Simulation summary

According to PBEsol on r2SCAN+rVV10 geometries, a free-standing (001) film of 2 cation layers cut from antipolar orthorhombic (Pbca) HfO2 (indexed on a 10.0 × 5.2 × 5.0 Å cell, bare) (remark: not checked against measurements; the film left that phase as it relaxed, and what it became depends on the search) has an excess energy per surface area (mean of both faces, relative to the crystal) of 1.239 J/m² and an energy relative to the bulk monoclinic (P21/c) phase of 1048.3 meV per cation. At the PBEsol on r2SCAN+rVV10 geometries level, a free-standing (001) slab of polar orthorhombic (Pca21) Hf0.5Zr0.5O2 with 7 cation layers (polar axis along c, alternating Hf and Zr planes, clean surfaces labeled by the as-cut polarization) (remark: not checked against measurements; the film left that phase as it relaxed, and what it became depends on the search) shows an excess energy per surface area (mean of both faces, relative to the crystal) of 1.405 J/m², an energy relative to the bulk monoclinic (P21/c) phase of 387.0 meV per cation and a vacuum level at the polarization's positive face minus that at its negative face of 0.06 eV. At the LDA on r2SCAN+rVV10 geometries level, a free-standing (111) film of 5 cation layers cut from cubic (Fm-3m) ZrO2 (with 2 × (O replaced by 2 F) on each face per 45 Å² cell) (remark: not checked against measurements; the film left that phase as it relaxed, and what it became depends on the search) shows an excess energy per surface area (mean of both faces, relative to the crystal and free HF and H2O at 0 K) of -0.323 J/m², an energy relative to the bulk monoclinic (P21/c) phase and free HF and H2O at 0 K of 4.8 meV per cation and a magnitude of the difference between its faces' vacuum levels of 0.00 eV.